First-principles data

BLYP+D3 run on ordered Ga0.25Al0.75Sb (space group R3m), (11-20) surface, 8.7 Å film finished: calculated electronic band gap = 0.84 eV
r2SCAN+rVV10 run on tungsten digermanide (space group I4/mmm) finished: calculated electronic band gap = 0.00 eV